Simulation summary

PBE0@PBE predicts that NbBiPb2O6 (space group #25) has a computed lowest direct band-gap energy E_dir of 3.193 eV.
r2SCAN meta-GGA gives AlB4N3As2 (space group Cm) (at 3 GPa) a computed lowest direct band-gap energy E_dir of 1.353 eV.
DFT (PBEsol) gives a 2D sheet of Bi2Te3 (-0.5% biaxial strain in its plane) a strain energy per atom of 0.366 meV/atom and a mean in-plane 2D stress (positive = tensile) of -0.351 N/m.
PET-MAD-S 1.6 (machine-learned potential) gives Mg2SnPCl3 (space group P4/mmm) a lowest zone-centre optic mode frequency (negative when imaginary) of 49.59 cm^-1.
DFT (PBEsol) gives Li3InO2 (space group #67) an atomic volume of 13.8 Å³ per atom.
DFT (PBEsol) gives TiZrPb2O6 (space group #25) (+0.75% uniaxial strain along [100]) a unit cell dimension a of 4.038 Å, a lattice parameter b of 7.928 Å, a c-axis lattice parameter of 4.252 Å, a ρ of 7.925 g/cm3, an average nearest-neighbor distance ⟨dNN⟩ of 2.034 Å and a min. Zr–1NN distance of 1.966 Å.
DFT (PBEsol) gives AlInPAs (space group #25) an atomic volume of 24.0 Å³ per atom.
WC gives Nb3YC3 (space group #187) (+1.5% biaxial strain in the (0001) plane) an average DOS within approximately ±0.2 eV of the Fermi level of 1.014 states/eV per atom.